Computed values

Q: What does RPBE//rev-vdW-DF2 give for the reaction Ni(tmeda)Cl2* → Ni(tmeda)Cl* + Cl* on Al/Ni-terminated NiAl(110) precovered with 7.3 CH3 per nm² (1.64 nm² cell, tmeda: tetramethylethylenediamine) (remark: only an estimate, as no saddle converged; may be bound too weakly, as this method favours another spin; the reactant is unbound in this method, so this means little)?
A: The energy barrier for the surface reaction from the adsorbed initial state is 0.21 eV.

Q: What does rev-vdW-DF2 give for CH₃CH₂OH(ads) → CH₃CHOH(ads) + H(ads) on Ir(111) at a PF₃ precoverage of 2.9 nm⁻² (periodic surface cell of 1.03 square nanometres) (remark: this method missed its lab check on clean surfaces' barriers)?
A: The energy barrier for the surface reaction from the adsorbed initial state is 0.68 eV, the Ea of the reverse step, with the products adsorbed apart as the reference is 0.92 eV and the coverage-induced shift of the transition-state energy from its clean-surface value, both relative to the gas phase is -0.04 eV.

Q: What does RPBE//rev-vdW-DF2 give for the reaction Ru(CH2CHCHCH2)(PhEt)* → Ru(cyclo[C(CHCH3)CHCHCHCHCH])(CH2CHCHCH2)* + H* on Ru(0001) precovered with 7.5 H per nm² (1.59 nm² cell, PhEt: ethylbenzene) (remark: a bond is so stretched that an adsorbate may be little more than its pieces)?
A: The energy barrier for the surface reaction from the adsorbed initial state is 0.68 eV.

Q: What does r2SCAN+rVV10//rev-vdW-DF2 give for the reaction C2H6* → C2H5* + H* on Rh(100) (remark: the same calculation in rev-vdW-DF2 missed its lab check)?
A: The energy barrier for the surface reaction from the adsorbed initial state is 0.39 eV and the transition-state energy referenced to the vapor-phase reactant is -0.04 eV.